Computed values

interstitial H in amorphous In-Hf-Zn oxide (In:Hf:Zn = 3:1:2), Fermi level at the conduction band minimum, against ½H2 by HSE06 (relaxed in HSE06) (remark: a learned potential made the glass; not checked against measurements; some of its traps are shallow in r2SCAN, and may ionise in a larger cell) -> standard deviation over sites of the formation energy (charge -1) 0.36 eV
fluorine substituting for oxygen in amorphous indium gallium zinc oxide (In:Ga:Zn = 1:3:2), Fermi level at Ec, μ referenced to ½E[F2] and ½E[O2] by HISS (remark: a learned potential made the glass; not checked against measurements) -> standard deviation over sites of the formation energy (charge +1) 0.39 eV
V_O filled by one H in amorphous In-W-O, In:W = 5:1, Fermi level at Ec, μ referenced to ½E[O2] and ½E[H2] by hybrid DFT (HSE06) (remark: a learned potential made the glass; not checked against measurements; single trapped electrons weren't searched, and may be lower in hybrids) -> standard deviation over sites of the formation energy (charge +1) 0.40 eV
O vacancy filled by one H in amorphous In-Sn-Zn oxide, In:Sn:Zn atomic ratio 1:1:1, Fermi level at Ec, μ referenced to ½E[O2] and ½E[H2] by hybrid DFT (HSE06) (remark: a learned potential made the glass; not checked against measurements) -> standard deviation over sites of the formation energy (charge +1) 0.26 eV